Task: estimate the r2SCAN+rVV10 result for potassium tetrafluorozincate (K2ZnF4) in I4/mmm.
Answer: formation energy per atom -2.9 eV atom⁻¹

Q: What does r2SCAN meta-GGA give for Ti8H in P-3m1?
A: The net magnetization is 0.0 μ_B/atom.

Task: estimate the the study of a defect (r2SCAN, against HSE06's band edges) result for substitutional sulfur (S_Si) in open-framework silicon (Si24) in Cmcm.
Answer: defect formation energy E_f (E_F at midgap, most favorable chemical potentials) 2.21 eV and ΔH_f of the defect at E_F = E_VBM + E_g/2 on its energetically preferred site, in its most favorable growth limit 2.11 eV

Task: estimate the r2SCAN meta-GGA result for the (210) surface of Pd2Tl in Pnma.
Answer: r²SCAN adsorption energy of H -0.57 eV, r²SCAN adsorption energy of S -1.178 eV and r2SCAN adsorption energy of H relative to that of S 0.61 eV

Q: What does HSE06 hybrid DFT give for cation-ordered rock-salt lithium orthoniobate?
A: The calculated direct band gap is 5.65 eV, the calculated E_g^SOC is 5.64 eV, the volumetric mass density is 4.00 g/cm³ and the energy relative to competing phases is -31 meV atom⁻¹.

Q: What does r2SCAN meta-GGA give for Sr3Lu4O9 in R32?
A: The V/N is 15 Å³ per atom.

Q: What does r2SCAN meta-GGA give for a LaMgAuP2(11-20) slab in P3m1?
A: The specific surface energy is 0.9 J m⁻².

Task: estimate the r2SCAN+U result for beta-chromium phosphate.
Answer: modulus of rigidity 89 GPa and E 219 GPa

Task: estimate the r2SCAN meta-GGA result for Zr5AgSb3 in P63/mcm.
Answer: incompressibility 121 GPa

Task: estimate the r2SCAN meta-GGA result for a Co16ZnSi15(110) slab in Fm-3m.
Answer: specific surface energy 1.3 J m⁻²

Q: What does r2SCAN meta-GGA give for a Hf5GaSn3(0001) slab in P6_3/mcm?
A: The specific surface energy is 1.7 J m⁻².

Task: estimate the r2SCAN+rVV10 result for Y2Hf2N3 in R-3m.
Answer: volumetric mass density 9.23 g/cm³, energy relative to competing phases 123 meV atom⁻¹, atomization energy per atom 6.87 eV atom⁻¹ and electronic density of states at the Fermi level N(E_F) 0.43 per eV per atom

Q: What does r2SCAN+rVV10 give for the (011) surface of YSe2 in Immm?
A: The specific surface energy is 0.5 J m⁻².

Task: estimate the r2SCAN meta-GGA result for MnP-type chromium phosphide (no spin).
Answer: volumetric mass density 5.76 g/cm³, atomization energy per atom 3.87 eV atom⁻¹ and electronic density of states at the Fermi level N(E_F) 0.654 per eV per atom
In experiments on CrP (Pnma), the density is 5.49 g/cm³ (X-ray).

Q: What does r2SCAN meta-GGA give for Mo26Au in Im-3m (no spin)?
A: The V/N is 16 Å³ per atom.

Task: estimate the r2SCAN meta-GGA result for PtSi2 in Fm-3m.
Answer: formation energy per atom -0.4 eV atom⁻¹